Calculated properties

At the PET-MAD-S 1.6 (machine-learned potential) level, Zr₂NbB₄ (#71) shows a bulk modulus of 183 GPa. According to r2SCAN, Ca₂PdGa₃Al₄ (#115) has an elastic constant C33 of 138.0 GPa, an elastic constant C44 of 32.00 GPa, a Poisson's ratio (Hill average) of 0.302, a longitudinal speed of sound in a polycrystal of 5.200 km/s, a transverse speed of sound in a polycrystal of 2.771 km/s and an elastic Debye temperature of 342.7 K. According to PET-OMat-S (machine-learned potential), CaPdAl4 (Cmcm) has a shear modulus (Hill average) of 36.49 GPa, a Young's modulus (Hill average) of 93.74 GPa, a Poisson's ratio (Hill average) of 0.284, a longitudinal speed of sound in a polycrystal of 5.716 km/s, a transverse speed of sound in a polycrystal of 3.138 km/s and an elastic Debye temperature of 390.3 K. According to r2SCAN+D3(BJ), TaNb₃S₈ (#44) (at p = 3 GPa) has a lattice constant a of 3.296 Å, a lattice constant b of 23.00 Å, a lattice constant c of 5.720 Å, a density of 5.485 g/cm³, a mean distance to the nearest neighbour of 2.451 Å and a shortest distance from S to its first shell of neighbours of 2.435 Å. According to WC, Y₅SbBi₄ (#87) has a density of states within about 0.2 eV of the Fermi level of 0.156 states/eV per atom. At the HSE06 level, Cd₂SnS₂Te (#139) (remark: doubtful: it includes the strain energy of another functional's geometry) shows an energy of formation of -0.37 eV per atom. According to HSE06, Ba₂In₃GaO₈ (#143) has a volume of 18.5 Å³ per atom. At the PBEsol+SOC level, Mn₂Ti₃AlS₈ (#166) shows a net moment of 0.53 μB per atom. According to M08-HX, AuSbS₂ (#62) (at p = 3 GPa) has a calculated smallest direct gap of 3.934 eV and a median energy of the optical transitions of 6.673 eV. According to PET-OMat-S (machine-learned potential), Fe3GaGe2 (P6/mmm) has a bulk modulus of 127 GPa. At the PBEsol level, Sc₂Nb₂Fe₂SiGe₃ (#8) (biaxially strained by +0.75% in the (100) plane) shows a volume of 15.7 Å³ per atom. At the HSE06+D3(BJ) level, VNbO5 (P4/nmm) (-0.75% uniaxial strain along [100]) shows a calculated band gap of 2.81 eV.